Computed values

| Formula | Space group | Case | Functional | Remark | Result |
|---|---|---|---|---|---|
| elementary step CH3CH2OH* → CH2CH2OH* + H* on CO-covered Ru(0001) with 9.8 preadsorbed CO per nm² | - | 1.02 nm² cell | RPBE//rev-vdW-DF2 | - | reverse barrier height, E_b,rev, from products at infinite separation on the surface 0.93 eV; transition-state energy relative to that on the clean surface, both referenced to the gas phase 1.03 eV |
| S_O defect near the amorphous HfO2/1L WS2 interface | - | 6.0 Å into the amorphous HfO2 from interface 1, at a site bonded to 3 Hf | TASK | one site in one model; one charge is only metastable; the same calculation in HSE06 missed its lab check | thermodynamic charge transition level ε(+1/0) relative to the valence band maximum of monolayer WS2 -0.31 eV |
| first intermediate in the aqueous cleavage of the Si-O bond of SiF3-OGa(OH)2(H2O) (a cluster model of a silicate of Ga) by HF | - | 3 further explicit waters, etchant at 1 mol/L, associative path; at this point: adduct | ωB97M-V/SMD//B3LYP-D4 | - | WBI(Si–O_leaving) 0.79; IAO partial charge of the central Si 2.03 e; leaving O atom charge (IAO) -1.03 e |
| low-cristobalite SiO2 (101) facet terminated by single silanols at 4.9/nm² | - | C atom (in C8H19HfN2; bonded to 3 H and C; one of 4 alike) of the adsorbed product of the step O-Hf(NEt2)3* → O-Hf(NEt2)(NEtCHMe)* + HNEt2 (earlier: Hf(NEt2)4 binds at O-H and loses NEt2 as HNEt2), coverage 0.61 per nm² | PBEsol ΔSCF on r2SCAN+rVV10 geometries | not checked against measurements; the product may have lower forms | core-level C 1s binding-energy shift (relative to C bonded to 3 H and C in gaseous Hf(NEt2)4) -0.11 eV |
| a shorted capacitor of polar (Pca21) Hf0.5Zr0.5O2 (001) on Ti-ended TiN(111) and under Au(111) | - | 8 cation planes thick, ordered alloy, rock-salt TiN and fcc Au strained to fit the film, abrupt single-domain model, polarization counted from cubic fluorite | spin-polarized r2SCAN+rVV10 on geometries relaxed without spin | not checked against measurements; an electrode reconstructed | ΔE (P_up state minus P_down state) -1.87 J/m2 |
| h-boron nitride | P63/mmc, No. 194 | pair made of antisite nitrogen on the boron sublattice and oxygen at the nitrogen position, at the measured lattice, charge 0, spin 1/2, about Cs symmetry, nucleus: N with 2 N at 1.39 Å, part of the defect and with the most spin | HSE06 | - | N_p↑ − N_p↓ in the atom's PAW sphere 0.498 electrons |
| the reaction SiHI3* → SiI3* + H* on Ni/Si-terminated NiSi(010) (axes b < a < c) | - | - | harmonic transition-state theory on RPBE//rev-vdW-DF2 | an adsorbate has partly split; no saddle was found on the path; a reactant or product has no intact minimum | 300 °C reverse rate constant per site at unit coverages, log10(k/s⁻¹) 11.6 |
| pristine C54 TiSi2(001) | - | surface Si atom (bonded to 2 Si and 4 Ti, and to Si of the adsorbate; 0.1 Å above the adsorbate-free surface's top heavy atom; one of 2 alike) beside intact adsorbed SiH3, coverage 0.64 per nm² | RPBE ΔSCF on r2SCAN+rVV10 geometries | its lab check passed, but had no case like this; the thin slab distorts; the surface is metastable, as it has a lower form | Si 2p3/2 BE (vs. E_F, one-point calibration to experiment) 99.27 eV; XPS chemical shift of Si 2p3/2 from the substrate component 0.19 eV |
| amorphous In-Ga-Zn oxide (In:Ga:Zn = 1:3:2) | - | Ga atom (bonded to 4 O at 1.81 to 1.89 Å), defect-free, quenched sample 6 | r2SCAN with semicore states | such values missed their lab check; a learned potential made the glass | C_Q(⁷¹Ga) 12.1 MHz |
| amorphous indium-gallium oxide (2:1 In:Ga) | - | O atom (neighbours Ga at 2.11 Å (which has 6 O), In at 2.12 Å (5 O), In at 2.18 Å (5 O), In at 2.31 Å (4 O); 3.44 Å from the defect) at an O vacancy holding one H (charge -1; as H on metal; the missing O was bonded to 2 In and 1 Ga; nearest metals In at 1.6 Å, Ga at 1.8 Å, In at 2.2 Å, In at 3.5 Å and In at 3.5 Å) | LAK ΔSCF on r2SCAN geometries | not checked against measurements; a learned potential made the glass; it may ionize in a larger cell; metals trap two of the electrons, and in HSE06 such forms are almost never as stable as charge +1; without the cell's charged background, about 0.2 eV higher per unit of positive charge | O 1s core-level shift (CLS) from the mean O binding energy in the pristine film -0.27 eV |
| tantalum disilicide | P6222, No. 180 | freestanding 2.4-nm-thick (0001)-oriented thin film, 11 atomic layers, 300 K, current along [11-20], by projection on atomic spheres | r²SCAN | - | fraction of the ballistic conductance carried by layer 7 from the top (Ta/Si) 4.7 %; fraction of the ballistic conductance carried by layer 8 from the top (Ta/Si) 6.6 %; fraction of the ballistic conductance carried by layer 9 from the top (Ta/Si) 6.3 %; fraction of the ballistic conductance carried by layer 10 from the top (Ta/Si) 7.5 %; fraction of the ballistic conductance carried by layer 11 from the top (Ta/Si) 19.1 % |
| HZO | Pc, No. 7 | pair made of aluminum at the zirconium position and silicon at the hafnium position, polar orthorhombic phase, Hf and Zr in alternate (001) planes, charge 0, spin 1/2, about C1 symmetry, nucleus: Zr with 7 O at 2.03 to 2.33 Å, 3.58 Å from the atom with the most spin | DD-PBE0 on HSE06 geometries | a lower, rearranged state exists | quadrupolar coupling constant of ⁹¹Zr -33.6 MHz; ∫(ρ↑ − ρ↓) dV over the atom's Voronoi cell -0.001 electrons |
| polar orthorhombic (Pca21) HfO2 with La on 12.5% of the cation sites and F on 6.25% of the anion sites | - | stress-free, one quasi-random Hf28La4O60F4 cell, single domain, axis 1 the long one and 3 along the polarization as counted from fluorite | HSE06 | not checked against measurements | piezoelectric coefficient d33 -1.1 pm/V; piezoelectric coefficient d31 -6.3 pm/V; piezoelectric coefficient d32 -1.0 pm/V; piezoelectric coefficient d15 -4.6 pm/V; piezoelectric coefficient d24 5.5 pm/V; thin-film piezoelectric coefficient d33,f along c, substrate-clamped -3.09 pm/V |
| hafnon (hafnium orthosilicate) | - | palladium hopping between interstitial positions, path: the lowest for long-range travel along one line, charge 0 | GGA-PBEsol | not checked against measurements | barrier height for migration 0.15 eV; activation volume for migration (positive when the barrier increases with pressure) -0.5 Å^3; rate of change of the diffusion barrier with equibiaxial tensile strain in the (001) plane 0 meV/%; strain coefficient of the migration energy under uniaxial tension along [100] 0 meV/% |
| clean Si(001)-2×1, strained by −3.0% in its plane | - | neutral Sb atom on Si's site, 2.22 nm² cell | r2SCAN+rVV10 | - | d_avg of the Sb–host bonds with Sb in atomic layer 6 2.53 Å; mean nearest-neighbour Sb–host distance in the ninth atomic layer 2.53 Å |
| amorphous In-Ga-Zn oxide (In:Ga:Zn = 3:1:2) | - | Ga atom (neighbours O at 1.86, 1.91, 1.98 and 2.13 Å; H at 1.66 Å; nearest metal Zn at 3.15 Å; 1.66 Å from the defect) at an O vacancy holding two H (charge 0; as two H on metals; the missing O was bonded to 2 In, 1 Ga and 1 Zn; nearest metals In at 2.0 Å, In at 2.2 Å, Ga at 2.3 Å, Zn at 2.8 Å and Ga at 3.3 Å) | LAK ΔSCF on r2SCAN geometries | not checked against measurements; a learned potential made the glass; includes a lasting rearrangement of the glass | Ga 2p core-level shift (CLS) from the mean Ga binding energy in the pristine film 0.04 eV |